DFT results

The reaction O-H* + MoF6 → O-MoF5* + HF at a full inhibitor layer of acetylacetone (enol) (bound by Hacac → C5H7O2* + H*; 0.7 per nm²) on a-SiO2 with an OH site density of 4.1 sites/nm² (1.45 nm² periodic slab, gas held at 10 Pa) was studied in transition-state theory on optB88-vdW//r2SCAN+rVV10 (remark: not checked against measurements; one patch of a glass that a learned potential made; the slab has a lower form; with estimated vibrations), where its log10 of the net rate per site in s⁻¹, ignoring competing reactions (250 °C) equals -0.6, its log10 of the net rate per site in s⁻¹, ignoring competing reactions (400 °C) equals -0.3 and its log10 of the net rate per site in s⁻¹, ignoring competing reactions (550 °C) equals 0.0.

an extra Ir atom in organosilicate glass (SiCOH) with two methyl groups to three Si (Fermi level at mid-gap) was studied in DD-PBE0 on r2SCAN geometries (remark: not checked against measurements; the glass is a bond-switching model), where its most stable charge state equals 1 e.

Within optB88-vdW//rev-vdW-DF2, decomposition of adsorbed CHCHC(O)CHCCHC to adsorbed CCHCCHCO and adsorbed C2H2 on the Ni(111) surface (remark: the same calculation in rev-vdW-DF2 missed its lab check) is found to have an activation barrier from the adsorbed reactant of 0.62 eV.

Within r2SCAN+rVV10, the band of the bend of CH bonded to two C (mixed with the C-C stretch of CH bonded to two C; bend of CH bonded to two C and Cu; the 4th highest in wavenumber of 8 such; one mode per cell) at the reacting site after the step aniline → NHPh* + H* (aniline dissociates at a bond to H) on bare Cu(111) (0.9 nm² cell) (remark: the product may have lower forms) is found to have a share of the named motion in the band of 37 %.

Within PBE0-D3(BJ) on r2SCAN+rVV10 geometries, the reaction P=O + NH3 → P(NH2)-OH of one molecule with one P=O bond in PSG with a 1:8 P:Si atomic ratio (modeled as Si32P4O74) (lowest of all such bonds tested) (remark: the same calculation in r2SCAN+rVV10 missed its lab check on reaction energies; the glass is a bond-switching model) is found to have a reaction energy (from the free gas and the empty glass, negative if favourable) of 0.04 eV.

Within r²SCAN, an O atom (bonded to 2 In and 2 Zn; 3.05 Å from the defect) (the higher in coupling of 2 such) at an O vacancy (charge 0; the missing O was bonded to 1 In, 1 Ga and 2 Zn; nearest metals In at 1.5 Å, Zn at 2.2 Å, Zn at 2.3 Å, Ga at 2.7 Å and Zn at 3.5 Å) in a-InGaZnO (In:Ga:Zn = 1:1:2) (remark: such values missed their lab check; a learned potential made the glass) is found to have a quadrupole coupling C_Q of ¹⁷O of 2.03 MHz and a field-gradient asymmetry η of 0.50.

A native Al interstitial in cubic YAl2 in Fd-3m, cubic (lowest-energy non-dumbbell interstitial found, in an open site) was studied in RPBE + dilute-defect thermodynamics (remark: not checked against measurements), where its effective (Arrhenius) formation energy at 300 °C (stoichiometric crystal) equals 3.58 eV, its effective (Arrhenius) formation energy at 300 °C (0.2 at.% excess Al) equals 3.04 eV and its effective (Arrhenius) formation energy at 300 °C (0.2 at.% excess Y) equals 4.16 eV.

Within r2SCAN on r2SCAN+rVV10 geometries, a surface W atom (bonded to 10 W, and to 2 F of the adsorbate; 0.1 Å above the adsorbate-free surface's top heavy atom) beside reacted NF3 (split into N (on W) and 3 × F (on W)) on uncovered (110) face of tungsten (adsorption density 0.88 nm⁻²) (remark: other products may be lower) is found to have a Bader charge of W (ground state) of 0.44 e and a Bader charge of W (with the core hole, counting its charge) of -0.07 e.

Within rev-vdW-DF2, (CH3)3CN_ads on molybdenum (111) is found to have a shortest bond from adsorbate N to surface Mo of 2.13 Å, a longest C-C bond length within the adsorbate of 1.54 Å and a C-N bond length within the adsorbate of 1.51 Å.

Within LDA, wurtzite Al0.67Sc0.33N with Ti on 4.17% of the cation sites and C on 4.17% of the anion sites (stress-free, Al30Sc16Ti2C2N46 SQS supercell, one configuration) (remark: not checked against measurements) is found to have a lattice constant a of 3.270 Å and a lattice constant c of 4.875 Å.

one added water molecule (whole or as two hydroxyls) in amorphous In-Ga-Zn oxide (In:Ga:Zn = 5:1:3) (at a site beside a void where it rests at charge 0 as two hydroxyls, with O bonded to In at 2.15 Å, In at 2.31 Å, and O bonded to Zn at 2.25 Å, In at 2.35 Å, In at 2.42 Å, Fermi level at the conduction band minimum, against water vapour) was studied in DD-PBE0 (remark: a learned potential made the glass; not checked against measurements, and a related check on crystals missed; without dispersion; one site in one model; includes a lasting rearrangement of the glass), where its formation energy (charge 0) equals -1.07 eV.

Within transition-state theory on rev-vdW-DF2//r2SCAN+rVV10 (no better than guessing on published processes), the initial uptake of bis(ethylcyclopentadienyl)ruthenium after the inhibitor aniline (100 Pa; a layer with a one-molecule gap in each cell wherever it stays) on clean Co(0001) vs. methylated amorphous SiO2 as a proxy for SiOCH, with Si-CH3 and OH densities of 2.8 and 1.4 nm⁻² (under 10 Pa of precursor) (remark: this method missed its lab check on sticking probabilities; first steps on ideal surfaces, not a film's selectivity; one patch of a glass that a learned potential made; the slab may have a lower form; this approach missed its lab check on selectivity; uptake on Co(0001) may be too high; uptake on SiOCH is rough) is found to have a log10 of the uptake rate on Co(0001) over that on SiOCH (250 °C) of 17.7 and a log10 of the uptake rate on Co(0001) over that on SiOCH (350 °C) of 14.6.

Within r2SCAN+rVV10, the reaction Sn* + F* + HCOOH(g) → Sn(HCOO)* + HF(g) at a top Sn atom (originally bonded to 5 O and 1 F) on fluorinated rutile SnO2(110) (9.3 F/nm²) (cell area 1.29 nm²) (remark: not checked against measurements; a state may be metastable; sensitive to the slab's thickness) is found to have a reaction energy of the ligand's uptake of 0.10 eV.

Within r2SCAN+rVV10, HF adsorbed on bare In0.5Ga0.5As(110) (coverage 0.69 per nm², intact) (remark: the alloy is an ordered stand-in) is found to have a net Bader charge on the adsorbate of -0.09 e and a vacuum level shift on adsorption of 0.05 eV.

Within PBEsol on HSE06 geometries, a vacancy of Si next to interstitial Li in diamond cubic Si in Fd-3m (charge +1, spin 1, about Cs symmetry, nucleus: Si with 4 Si at 2.35 to 2.36 Å, 3.66 Å from the atom with the most spin, mean of 2 alike) (remark: the isotropic part lacks core polarization) is found to have an isotropic ²⁹Si hyperfine coupling a of -6.84 MHz and an axial ²⁹Si hyperfine coupling b (A∥ = a + 2b) of -2.06 MHz.

An In atom (neighbours O at 2.05, 2.11, 2.24 and 2.26 Å; nearest metal Ga at 2.93 Å; 1.87 Å from the defect) with the most spin in its sphere at an O vacancy (charge +1; the missing O was bonded to 3 In and 1 Ga; nearest metals In at 1.9 Å, In at 2.1 Å, Ga at 2.4 Å, In at 2.6 Å and In at 3.8 Å) in amorphous In-Ga oxide (In:Ga = 1:1) was studied in HSE06 on r2SCAN geometries (remark: not checked against measurements; a learned potential made the glass; this method's Ga and In couplings were 30 to 70% too small in two measured radicals; the isotropic part lacks core polarization; this form is never the stable one in HSE06), where its isotropic ¹¹⁵In hyperfine coupling equals 3287 MHz, its principal ¹¹⁵In hyperfine value (smallest in size) equals 3190 MHz, its principal ¹¹⁵In hyperfine value (middle in size) equals 3193 MHz and its principal ¹¹⁵In hyperfine value (largest in size) equals 3479 MHz.

Within rev-vdW-DF2//r2SCAN+rVV10, the reaction N-H* + MoO2Br2 → N-MoOBr2(OH)* on amorphous Si3N4 with surface densities of 4.3 NH2 and 4.3 NH per nm² (supercell area of 1.16 nm²) (remark: not checked against measurements; its edge-sharing tetrahedra may be unusually reactive; one patch of a glass that a learned potential made; the product is barely a minimum; the slab has a lower form) is found to have a reaction energy (from the separated reactants to the adsorbed products) of -0.62 eV.

Within PBE0-D3(BJ)//ωB97X-D3(BJ), gaseous B(allyl)Me2 (name: (allyl)dimethylborane) (remark: not checked against measurements) is found to have a vertical ionization energy of 9.01 eV and an adiabatic ionization energy of 8.44 eV.

Within LDA on r2SCAN+rVV10 geometries, a freestanding (001)-oriented ZrO2 thin film 6 cation layers thick, cut from the ferroelectric orthorhombic Pca2_1 phase ([001] polar axis, adsorbate-free, equilibrium in-plane lattice, areas and face polarity taken before relaxation) (remark: not checked against measurements) is found to have an energy of the crystal that it was cut from relative to the bulk monoclinic (P21/c) phase of 40.1 meV per cation.

Within rev-vdW-DF2, the reaction Ni(CH2CHCH)* → Ni* + CH2CHCH* on Ni-terminated δ-Ni2Si(100) (axes b < a < c) (remark: the saddle has no imaginary mode on a rigid slab) is found to have a Ni-C distance in the transition state (breaking bond) of 2.71 Å, a net Bader charge on the adsorbate in the transition state of -0.54 e and a zero-point correction to the forward barrier of -0.02 eV.

Within DD-PBE0, the Cl_O defect in a-In-Zn-O (In/Zn = 2/1) (remark: a learned potential made the glass; not checked against measurements) is found to have a standard deviation over sites of the reaction energy of filling the O vacancy (from ½Cl2, charge +2 when empty and +1 when filled, Fermi level at the conduction band minimum) of 0.94 eV.

hydrogen interstitial (H_i) in amorphous InGaZnO4 (q = -1, d(H–Ga) = 1.75 Å, d(H–In) = 2.00 Å, d_min(H···O) = 2.41 Å) was studied in r²SCAN (remark: a learned potential made the glass; this method's wavenumbers just missed their lab check), where its highest harmonic wavenumber of H equals 1302 cm-1 and its Bader charge of H equals -0.47 e.

A B interstitial defect in cubic AlP was studied in HSE06, where its distance from the B atom to its nearest neighbour, P (charge +3) equals 1.96 Å, its distance from the B atom to its nearest neighbour, P (charge +2) equals 2.03 Å, its distance from the B atom to its nearest neighbour, P (charge +1) equals 1.73 Å, its distance from the B atom to its nearest neighbour, P (charge 0) equals 2.04 Å and its distance from the B atom to its nearest neighbour, P (charge -1) equals 1.82 Å.

Within r2SCAN+rVV10, the reaction Mg* + 2 Cl* + PEt3(g) → Mg vacancy + MgCl2(PEt3)(g) at a top Mg atom (originally bonded to 5 Cl) on (10-14) MgCl2 surface (cell area 1.56 nm²) (remark: not checked against measurements) is found to have an overall reaction energy per atom removed of 2.09 eV.